First-principles data

| Compound | Space group | Method | Remark | Energy of mixing from SiAsS and SnAsS in the P-1 structure [meV/atom] |
|---|---|---|---|---|
| SnSiAs₂S₂ | P1, No. 1 | DFT (LDA) | doubtful: it includes the strain energy of another functional's geometry | 3.878 |
| Sn3SiAs4S4 | P1 | HSE06+D3 | doubtful: the cell and its end members may not have kept one structure | 6.905 |